Simulation summary

ScAl3C3 in P63/mmc, Sn substituting for Al (4-fold site), 1 in 24 / GGA-PBE / unit-cell edge length a: 3.371 Å / lattice parameter c: 16.86 Å / mean distance between the dopant and its 4 nearest neighbours: 2.183 Å / volumetric strain based on volume per atom: 1.082 %